{"compound": "MnPd3Ga2(110) surface", "space_group": "P4/mmm, No. 123", "system": "6.6 Å thick", "method": "PBEsol", "remark": "doubtful", "DOS within ~0.2 eV of EF [states/eV per atom]": 0.488}
{"compound": "VCo3Ni4", "space_group": "I4/mmm, No. 139", "method": "r²SCAN", "remark": "doubtful", "DOS within ~0.2 eV of EF [states/eV per atom]": 0.719, "spin polarisation near the Fermi level [%]": -39.55, "maximum site-projected spin moment [Bohr magnetons]": 2.054}
{"compound": "ZrTa3Al2C2(11-20) surface", "space_group": "P3m1, No. 156", "system": "6.2 Å thick", "method": "r2SCAN+SOC", "DOS within ~0.2 eV of EF [states/eV per atom]": 0.536}
{"compound": "Ti4Pd4Zn", "space_group": "I4/mmm", "system": "(001) surface, 7.6 Å film", "method": "r2SCAN+SOC", "DOS within ~0.2 eV of EF [states/eV per atom]": 1.043}
{"compound": "TiNbV(110) surface", "space_group": "P4/nmm, No. 129", "system": "6.7 Å thick", "method": "SCAN+rVV10", "DOS within ~0.2 eV of EF [states/eV per atom]": 1.425}
{"compound": "BaIn3Bi", "space_group": "I4mm, No. 107", "method": "OFR2", "DOS within ~0.2 eV of EF [states/eV per atom]": 0.422}
{"compound": "AgSn4Se5(110) surface", "space_group": "I4/m, No. 87", "system": "19.6 Å thick", "method": "HSE06", "DOS within ~0.2 eV of EF [states/eV per atom]": 0.265}
{"compound": "Lu2Cu2In", "space_group": "P4/mbm, No. 127", "method": "HSE06", "DOS within ~0.2 eV of EF [states/eV per atom]": 0.582}
{"compound": "FeB-type ZrSi(110) surface", "system": "6.6 Å thick", "method": "SG4", "DOS within ~0.2 eV of EF [states/eV per atom]": 0.474}
{"compound": "TaPt(110) surface", "space_group": "P4/mmm, No. 123", "system": "17.8 Å thick", "method": "BEEF-vdW", "DOS within ~0.2 eV of EF [states/eV per atom]": 0.730}
{"compound": "LaCo2(11-20) surface", "space_group": "P6/mmm, No. 191", "system": "9.7 Å thick", "method": "r²SCAN", "DOS within ~0.2 eV of EF [states/eV per atom]": 0.683, "spin polarisation near the Fermi level [%]": -32.56, "maximum site-projected spin moment [Bohr magnetons]": 1.756}
{"compound": "Co3PtNi2(001) surface", "space_group": "I41/amd, No. 141", "system": "15.8 Å thick", "method": "PBEsol", "DOS within ~0.2 eV of EF [states/eV per atom]": 1.223, "spin polarisation near the Fermi level [%]": -75.24, "maximum site-projected spin moment [Bohr magnetons]": 1.956}
{"compound": "Ir2Si(311) surface", "space_group": "Fm-3m, No. 225", "system": "11.8 Å thick", "method": "mBEEF", "DOS within ~0.2 eV of EF [states/eV per atom]": 0.850}
{"compound": "NiPS(010) surface", "space_group": "P21/c, No. 14", "system": "5.5 Å thick", "method": "r²SCAN", "DOS within ~0.2 eV of EF [states/eV per atom]": 0.804}
{"compound": "ScZrPSe(11-20) surface", "space_group": "R3m, No. 160", "system": "9.2 Å thick", "method": "HSE06", "DOS within ~0.2 eV of EF [states/eV per atom]": 0.410}
{"compound": "AuCu2(001) surface", "space_group": "I41/amd, No. 141", "system": "23.0 Å thick", "method": "r2SCAN+rVV10+SOC", "DOS within ~0.2 eV of EF [states/eV per atom]": 0.298}